{"formula": "SiO₂(101) surface (α-cristobalite) bearing 4.9 OH/nm² as single silanols", "case": "reaction O-SiH(NMe2)2* + H → O-Si(NMe2)2* + H2 (hydrogen abstraction by a radical; following O-H* + SiH(NMe2)3 → O-SiH(NMe2)2* + HNMe2; the grafted Si is bonded to one O of the surface), A = 1.63 nm² per surface cell", "xc": "transition-state theory on RPBE//r²SCAN+rVV10", "remark": "not checked against measurements", "log₁₀ of the rate of crossing the barrier from the gas, per free site, in s⁻¹, at p = 1 Torr and T = 100 °C": 5.7}
{"formula": "bromine-terminated Si(111) surface", "case": "reaction H2(g) + Br* → H* + HBr(g) (exchange with a surface group; the two bonds swap partners) at a surface Si atom, A = 1.15 nm² per surface cell", "xc": "transition-state theory on r²SCAN+rVV10", "remark": "not checked against measurements; a higher saddle may lie on the way", "log₁₀ of the rate of crossing the barrier from the gas, per free site, in s⁻¹, at p = 1 Torr and T = 400 °C": -12.7, "log₁₀ of the rate of crossing the barrier from the gas, per free site, in s⁻¹, at p = 1 Torr and T = 600 °C": -8.9, "log₁₀ of the rate of crossing the barrier from the gas, per free site, in s⁻¹, at p = 1 Torr and T = 800 °C": -6.5, "log₁₀ of the rate of crossing the barrier from the gas, per free site, in s⁻¹, at p = 1 Torr and T = 1000 °C": -4.8}
{"formula": "otherwise H-covered Ge(110)", "case": "reaction SiH4(g) → SiH3* + H* (dissociative adsorption) at two bonded surface atoms (bare Ge and bare Ge), 1.36 nm² cell", "xc": "transition-state theory on RPBE//r²SCAN+rVV10", "remark": "r2SCAN+rVV10 missed its lab check on barriers", "log₁₀ of the rate of crossing the barrier from the gas, per free site, in s⁻¹, at p = 1 Torr and T = 300 °C": -6.7, "log₁₀ of the rate of crossing the barrier from the gas, per free site, in s⁻¹, at p = 1 Torr and T = 400 °C": -5.3, "log₁₀ of the rate of crossing the barrier from the gas, per free site, in s⁻¹, at p = 1 Torr and T = 500 °C": -4.2}
{"formula": "(100)-(2×1) Si₀.₅Ge₀.₅ with one Cl on each dimer atom", "case": "etch step (*Ge)(*GeCl)(*Si)SiCl + Cl2(g) → (*Ge)(*Si)SiCl2 + *GeCl2 (Cl2 breaking the Si-Ge dimer bond), surface area of 1.22 nm² per cell", "xc": "transition-state theory on HSE06-D3(BJ)//r²SCAN+rVV10", "remark": "r2SCAN+rVV10 missed its lab check on barriers; a lower path may exist; one random arrangement of the alloy", "log10 of the rate per vacant site in s⁻¹ for barrier crossing from the gas phase, 1 Torr and 25 °C": -21.3, "log10 of the rate per vacant site in s⁻¹ for barrier crossing from the gas phase, 1 Torr and 250 °C": -11.3, "log10 of the rate per vacant site in s⁻¹ for barrier crossing from the gas phase, 1 Torr and 600 °C": -5.8, "log10 of the kinetic constant in s⁻¹ for the adsorbed molecule passing over the barrier at 25 °C": -14.6, "log10 of the kinetic constant in s⁻¹ for the adsorbed molecule passing over the barrier at 250 °C": -3.5}
{"formula": "otherwise H-covered 4H-SiC(11-20)", "case": "reaction H2O(g) → OH* + H* (dissociative adsorption; OH goes to the Si atom and H to the C atom) at two bonded surface atoms (bare Si and bare C), 1.07 nm² cell", "xc": "transition-state theory on ωB97M-V//r²SCAN+rVV10", "remark": "r2SCAN+rVV10 missed its lab check on barriers", "log₁₀ of the rate of crossing the barrier from the gas, per free site, in s⁻¹, at p = 1 Torr and T = 1600 °C": 4.7, "log10[k(1100 °C)/s⁻¹], starting from the adsorbed state": 12.4, "log10[k(1350 °C)/s⁻¹], starting from the adsorbed state": 12.5, "log10[k(1600 °C)/s⁻¹], starting from the adsorbed state": 12.5}